Calculated properties

r2SCAN gives YSc2In in I-4m2 a mean Bader basin volume (Y) of 20.6 Å³, a mean Bader basin volume (Sc) of 20.0 Å³ and a mean Bader basin volume (In) of 40.1 Å³.
r2SCAN+rVV10 predicts that GdTe₃ (gadolinium tritelluride) in #63 has a net magnetic moment of 0.0 μB per atom.
r2SCAN+rVV10 gives AgGaSnSe4 in I-4 a volume of 26 Å³ per atom.
r2SCAN gives Zr₂Pt₉In intermetallic in #123 a quadrupole coupling size (In) of 35.1 MHz and a highest NQR line (In) of 5.85 MHz.
r2SCAN gives Y3Fe4Si4 in I-43m a formation energy of -0.5 eV per atom.
r2SCAN+U+rVV10 gives ordered CoBr₁.₅Cl₀.₅ in #25 a mean electron effective mass of 8.30 electron masses.
r2SCAN gives Sc₄NiCu₂Zn intermetallic in #166 a resistivity times mean free path along worst axis of 12.5 ×10⁻¹⁶ Ω m².
r2SCAN gives the hafnium niobium gallium carbide HfNb₃Ga₂C₂ in #156 a states at the Fermi level per eV per atom of its element (Hf 5d) of 0.48, a states at the Fermi level per eV per atom of its element (Nb 4d) of 0.61, a states at the Fermi level per eV per atom of its element (Ga 4s) of 0.008, a states at the Fermi level per eV per atom of its element (Ga 4p) of 0.16 and a states at the Fermi level per eV per atom of its element (C 2p) of 0.059.
r2SCAN gives Ni17S18 in R-3m a log moment slope with log volume of 1.06 and a hydrostatic bulk modulus of 108 GPa.
r2SCAN+rVV10 gives ZrAs2Se in P4mm a mean Bader basin volume (Zr) of 14.5 Å³, a mean Bader basin volume (As) of 22.4 Å³ and a mean Bader basin volume (Se) of 31.4 Å³.
r2SCAN+U gives the bismuth copper fluoride BiCu₂F₈ in #23 a states at the Fermi level per eV per atom of its element (Bi 6s) of 0.35, a states at the Fermi level per eV per atom of its element (Bi 6p) of 0.001, a states at the Fermi level per eV per atom of its element (Cu 3d) of 0.044 and a states at the Fermi level per eV per atom of its element (F 2p) of 0.096.
r2SCAN predicts that Fe₉Rh₇ intermetallic in #221 has a states at the Fermi level of 0.61 per eV per atom.
r2SCAN gives AgGa2 in P4/mmm a wavelength (dip in reflectance) of 640 nm and a reflectance (dip in reflectance) of 67 %.
r2SCAN predicts that Mg4InGa in P4/mmm has a field gradient Vzz (Mg) of 0.41 ×10²¹ V/m², a field gradient's asymmetry (Mg) of 0.99, a quadrupole coupling size (Mg) of 1.97 MHz, a highest NQR line (Mg) of 0.523 MHz, a field gradient Vzz (In) of -7.65 ×10²¹ V/m² and a field gradient's asymmetry (In) of 0.00.
r2SCAN predicts that PdPt₄ intermetallic in #71 has an interband ε2 (3 eV) of 11 and an interband ε2 (5 eV) of 4.5.
r2SCAN predicts that Zr₂FeNi intermetallic in #38 has a formation energy of -0.2 eV per atom.